formula & case & theory & remark & result \\
\hline
polar orthorhombic HfO2 (space group 29) with cation-site Be at 3.12% and compensating O vacancies on 1.56% of the O sublattice & zero external stress, single Hf31BeO63 SQS cell, lowest-lying free (unconstrained) switching path found, 32-f.u. cell & r²SCAN+rVV10 & not checked against measurements & barrier height for polarization switching 48.5 meV per formula unit \\
gaseous ScH & name: scandium monohydride & ωB97M-V//ωB97X-D3(BJ) & not checked against measurements; a ground state's spin is unsure; spin-contaminated; not a one-electron transition, so may not be a spectrum's first strong band & vertical ionisation energy (VIE) 6.21 eV \\
a-Al2O3 slab with 7.2 surface OH per nm² & reaction C4H11O3Si* + H* → Si(nBu)(OH)3 at a full inhibitor layer of butyltrihydroxysilane (bound by Si(nBu)(OH)3 + OH* → SiC4H11O3* + H2O; 3.6 per nm²), 1.11 nm² supercell & transition-state theory on r²SCAN+rVV10 & this method missed its lab check on layers' densities and losses; one patch of a glass that a learned potential made; the slab has a lower form; with estimated vibrations & lg(k_des/s⁻¹) for gaseous product desorption, T = 250 °C 1.3 \\
cubic indium oxide & Al at an interstitial site, defects of charge +3, ignoring scattering from mobile carriers & HSE06 (partly with r²SCAN force constants) + T-matrix and Boltzmann transport & the same calculation in r2SCAN missed its lab check on dopants that give free carriers; the defect's scattering is probably a little low; rough, as it's largely extrapolated to long waves & lattice thermal conductivity κL (300 K, 1e21 defects/cm³) 4.26 W/(m·K) \\
Si(100)-(2×1), with one H on each dimer atom & etch step H2O2(g) → H2O (near the surface, with no covalent bond to it) + O (on its neighbour Si and a further Si), with the surface's Si-Si parted (the first reaction of H2O2 near the Si-Si back bond of (*Ge)(*Si)(*SiH)SiH; Ge in place of one of the site's Si neighbours), 1.18 nm² cell & transition-state theory on HSE06-D3(BJ)//r²SCAN+rVV10 & r2SCAN+rVV10 missed its lab check on barriers; another bond may react more easily & log10(rate/s⁻¹) per free site, from the gas at 1 Torr and 25 °C -13.6; log10(rate/s⁻¹) per free site, from the gas at 1 Torr and 250 °C -6.8; log10(rate/s⁻¹) per free site, from the gas at 1 Torr and 600 °C -2.9; log10 of the kinetic constant in s⁻¹ for the adsorbed molecule passing over the barrier at 25 °C -7.3; log10 of the kinetic constant in s⁻¹ for the adsorbed molecule passing over the barrier at 250 °C 0.9 \\
a-SiO2 slab with 4.1 surface OH per nm² & MoCl5 adsorbed on a full inhibitor layer of (dimethylamino)trimethylsilane (bound by SiMe3(NMe2) + H* → SiC3H9* + C2H7N; 2.8 per nm²), less one molecule per cell,, 1.45 nm² supercell & transition-state theory on rev-vdW-DF2//r²SCAN+rVV10 & not checked against measurements; one patch of a glass that a learned potential made; the slab has a lower form; with estimated vibrations & base-10 logarithm of the rate constant for desorption of the intact molecule in s⁻¹ at 250 °C 12.4 \\
amorphous InGaZnO4 generated with a cooling rate of 3 K/ps & Ga atom (with a share of the trapped electrons; neighbours O at 1.86, 1.88 and 2.18 Å; nearest metal Zn at 2.44 Å; 1.67 Å from the defect) at an O vacancy holding one H (charge -1; as H on metal; the missing O was bonded to 1 In, 1 Ga and 2 Zn; nearest metals Ga at 1.7 Å, Zn at 1.9 Å, In at 2.4 Å, Zn at 2.5 Å and Ga at 3.5 Å) & r2SCAN & not checked against measurements; a learned potential made the glass; it may ionize in a larger cell; metals trap two of the electrons, and in HSE06 such forms are almost never as stable as charge +1; without the cell's charged background, about 0.2 eV higher per unit of positive charge; with the core hole its sign may differ & Ga 1s binding energy shift in the initial-state approximation, relative to the Ga mean in the pristine film -0.41 eV; defect-induced initial-state shift in the Ga 1s binding energy of the same atom -0.29 eV \\
single gas-phase pair of neutral Ga and Mo atoms & vs. Ecm, classical scattering on the repulsive part of V(r), lowest state found & scalar-relativistic LDA & not checked against measurements & cross section for momentum transfer at an energy of 100 eV 4.21 Å²; cross section for momentum transfer at an energy of 300 eV 2.62 Å²; cross section for momentum transfer at an energy of 1000 eV 1.43 Å²; cross section for momentum transfer at an energy of 3000 eV 0.775 Å² \\